We ran r²SCAN+rVV10 on cubic Ba₃AsI₃ [No. 198] and found that its calculated energy band gap is 1.69 eV.
When 4H-AgI is calculated with r²SCAN+D4, the calculated energy band gap is 1.97 eV. When AgI (phase not stated) is measured, the band gap is 2.8 eV (direct).
When Mg2B6O11 [C2] is calculated with r²SCAN0, the calculated energy band gap is 10.07 eV.
When trigonal NiMn₂I₂ [No. 164] is calculated with r²SCAN+rVV10, the calculated energy band gap is 0.00 eV.
We ran HSE on cubic Cu₂Mg₃S₄ [No. 215] and found that its calculated energy band gap is 2.43 eV.
We ran r²SCAN+U on RbCoF4 [P-62m] and found that its calculated energy band gap is 2.38 eV.
We ran GGA-PBE on cubic CrAsTe [No. 198] and found that its calculated energy band gap is 0.68 eV.
When half-Heusler LiGaSn is calculated with HSE, the calculated energy band gap is 0.00 eV.
We ran r²SCAN0 on LiPO3 [Aem2] and found that its calculated energy band gap is 8.70 eV.
When trigonal Pb₃HgBr₆ [No. 164] is calculated with HSE, the calculated energy band gap is 1.21 eV.
When YSc2UO6 [Pmc21] is calculated with r²SCAN, the calculated energy band gap is 1.13 eV.
We ran HSE on rhombohedral AgSbF₆ [No. 148] and found that its calculated energy band gap is 4.27 eV.
We ran HSE on rocksalt NdN (remark: 4f levels left out) and found that its calculated energy band gap is 0.58 eV.
We ran HSE on hexagonal BaSr₂Ag₃P₃ [No. 194] and found that its calculated energy band gap is 0.63 eV.
We ran r²SCAN on K2NiSe2 [Ibam] and found that its calculated energy band gap is 0.72 eV.
When rhombohedral Sc₃RhO₆ [No. 148] (start: r²SCAN) is calculated with GW (G0W0 from r²SCAN), the calculated energy band gap is 3.82 eV.